DFT results

With SCAN, we obtain for rhombohedral YWN3 (space group No. 161) (remark: doubtful: it includes the strain energy of another functional's geometry) a formation energy of -1.16 eV per atom.

With DFT-LDA, we obtain for tetragonal YGe2TaO8 (space group No. 82) (remark: doubtful: it includes the strain energy of another functional's geometry) a formation energy of -2.80 eV per atom.

With MS2, we obtain for tetragonal ordered KMg0.5Zn0.5As (space group No. 115) a formation energy of -0.58 eV per atom.

Calculations on TiW2 (space group I4/mmm) with AM05 yield a formation energy of -0.05 eV per atom.

With N12, we obtain for tetragonal LaSc2Zn (space group No. 99) a formation energy of -0.09 eV per atom.

Calculations on tetragonal MgInAlSe4 (space group No. 82) with optB88-vdW (remark: doubtful: it includes the strain energy of another functional's geometry) yield a formation energy of -0.92 eV per atom.

With rVV10, we obtain for Mo2O2BrCl7 (space group P1) a formation energy of -1.28 eV per atom.

With optB86b-vdW, we obtain for BaAuIn3 (space group I4mm) a formation energy of -0.52 eV per atom.

Calculations on WMoTeSe3 (space group Pm) with rev-vdW-DF2 yield a formation energy of -0.45 eV per atom.

With DFT (PBEsol), we obtain for rhombohedral HfZrSnSe6 (space group No. 146) (remark: doubtful: it includes the strain energy of another functional's geometry) a formation energy of -0.95 eV per atom.

With r2SCAN meta-GGA, we obtain for monoclinic BiSbTe3 (space group No. 11) a formation energy of -0.17 eV per atom.

With DFT-LDA, we obtain for cubic ScIrCo4 (space group No. 216) (remark: doubtful: it includes the strain energy of another functional's geometry) a formation energy of -0.19 eV per atom.